DFT results

We ran PBE on Fe2Ni (#164) (biaxially strained by -1.2% in the (0001) plane) and found that its lattice parameter along the a axis is 3.980 Å, its c lattice constant is 2.476 Å, its mass per unit volume is 8.331 g/cm^3, its average distance from each atom to its closest neighbor is 2.431 Å, its minimum first-shell distance around Ni is 2.452 Å and its largest Ni–ligand distance in the first coordination shell is 2.476 Å. When GeNi3PdSi3 (#6) (at a pressure of 12 GPa) is calculated with PBE, the lattice parameter along the a axis is 5.277 Å, the length of lattice vector b is 3.312 Å, the c lattice constant is 5.712 Å, the mass per unit volume is 7.310 g/cm^3, the average distance from each atom to its closest neighbor is 2.300 Å and the minimum first-shell distance around Pd is 2.343 Å. When ordered GaP0.5Sb0.25As0.25 (#8) (biaxially strained by -1.2% in the (001) plane) is calculated with PBEsol, the lattice parameter along the a axis is 14.67 Å, the length of lattice vector b is 3.944 Å, the c lattice constant is 6.930 Å, the mass per unit volume is 4.998 g/cm^3, the average distance from each atom to its closest neighbor is 2.397 Å and the minimum first-shell distance around P is 2.340 Å. When ordered Hf0.5Zr0.5MoN2 (#25) is calculated with r2SCAN, the lattice parameter along the a axis is 2.996 Å, the length of lattice vector b is 5.566 Å, the c lattice constant is 5.207 Å, the mass per unit volume is 9.898 g/cm^3 and the average distance from each atom to its closest neighbor is 2.208 Å.